Compound	Space group	System	Method	Strong-absorption onset (α = 10 μm⁻¹) [eV]	Spectral reflectance at 589 nm [%]	Real refractive index (589 nm)	Extinction coefficient at 589 nm	Real refractive index (193 nm)	Extinction coefficient at 193 nm
sulfuric anhydride	P21/c	(001) biaxial strain, ε = +2%	HSE06+D3(BJ)	8.344	5.622	1.622	0.000	1.791	0.000